SiO₂ (P6₃22, hexagonal), +2.4% uniaxial strain along [0001], other dimensions held | SCAN+rVV10 | E_strained − E_unstrained 7.314 meV per atom | σ_uniaxial (tensile > 0) 5.601 GPa
6H-SiC, +1.6% biaxial strain in the (0001) plane | MEAM (force field) | E_strained − E_unstrained 9.374 meV per atom | avg. in-plane stress (+ = tension) 8.872 GPa
3R beta-CuCNS (R3m), +2% uniaxial strain along [11-20], other dimensions held | r²SCAN | E_strained − E_unstrained 1.201 meV per atom | σ_uniaxial (tensile > 0) 1.116 GPa
ScGaAl₂N₄ (Cmmm, orthorhombic), +1.2% uniaxial strain along [100] | PBEsol | E_strained − E_unstrained 1.535 meV per atom | σ_uniaxial (tensile > 0) 4.411 GPa
Li₂TlGaTe₄ (I4̄, tetragonal), +2% uniaxial strain along [001], other dimensions held | r²SCAN | E_strained − E_unstrained 1.550 meV per atom | σ_uniaxial (tensile > 0) 0.765 GPa
AlB₂N₃ (P3m1, trigonal), +0.5% uniaxial strain along [11-20] | optPBE-vdW | E_strained − E_unstrained 0.243 meV per atom | σ_uniaxial (tensile > 0) 2.276 GPa
ZrAuIn (F4̄3m, cubic), -2.25% biaxial strain in the (111) plane, other dimensions held | PBEsol | E_strained − E_unstrained 21.53 meV per atom | avg. in-plane stress (+ = tension) -7.204 GPa
TiTa3Si2 (Fmm2), +1.5% biaxial strain in the (001) plane, other dimensions held | PET-OMat-S (machine-learned potential) | E_strained − E_unstrained 9.406 meV per atom | avg. in-plane stress (+ = tension) 6.064 GPa
InGa₅Te₃Se₃ (Cm, monoclinic), -2% uniaxial strain along [010] | rVV10 | E_strained − E_unstrained 2.154 meV per atom | σ_uniaxial (tensile > 0) -1.198 GPa
chalcopyrite CuInS₂ (I4̄2d, tetragonal), -3% biaxial strain in the (001) plane | vdW-DF-cx | E_strained − E_unstrained 8.767 meV per atom | avg. in-plane stress (+ = tension) -2.229 GPa
MnZn₂CoSe₄ (P4̄2m, tetragonal), +0.75% uniaxial strain along [001] | MACE-MPA-0 (machine-learned potential) (remark: doubtful: it relaxed to a cell whose proportions differ from the given one's by over 8%) | E_strained − E_unstrained 0.113 meV per atom | σ_uniaxial (tensile > 0) 0.211 GPa
MgCN₂ (R3̄m, rhombohedral), +1.5% shear strain between [11-20] and [1-100] | r²SCAN | E_strained − E_unstrained 0.419 meV per atom | stress in shear 0.824 GPa
BaPt₄Cd (F4̄3m, cubic), -2% biaxial strain in the (001) plane | PET-MAD-S 1.6 (machine-learned potential) | E_strained − E_unstrained 9.728 meV per atom | avg. in-plane stress (+ = tension) -4.201 GPa
Ag2HgGeSe2Te2 (Fmm2), +3% uniaxial strain along [100] | r²SCAN | E_strained − E_unstrained 2.218 meV per atom | σ_uniaxial (tensile > 0) 0.759 GPa
ZrSn₂S₄Se₂ (P3m1, trigonal), -3% uniaxial strain along [11-20] | r2SCAN+D3(BJ) | E_strained − E_unstrained 8.645 meV per atom | σ_uniaxial (tensile > 0) -3.973 GPa
YSc₃O₈ (Cm, monoclinic), +1.6% biaxial strain in the (010) plane, other dimensions held | SevenNet-l3i5 (machine-learned potential) | E_strained − E_unstrained 6.135 meV per atom | avg. in-plane stress (+ = tension) 5.215 GPa